Simulation summary

Formula	Space group	System	Theory	Remark	ΔEf [eV]
reidite (O4SiZr)	I41/a	V_Si⁰ center, 24-site supercell, all Δμ = 0 relative to the elemental phases	DFT (PBE)	-	13.22
HfSn3O8 (hafnium tin oxide)	Pmmm	V_Sn⁰ center (site 3 of 3), 24-site supercell, all Δμ = 0 relative to the elemental phases	DFT (PBE)	doubtful: it includes the strain energy of another functional's geometry	11.48
GeN4Si2	Pm	V_N⁰ center (site 3 of 8), 28-site supercell, all Δμ = 0 relative to the elemental phases	DFT (PBE)	-	5.27
Si3CGe2	P3m1	neutral Ge vacancy (site 1 of 4), 36-atom cell, from the pure elements	DFT-LDA	doubtful: it includes the strain energy of another functional's geometry	2.39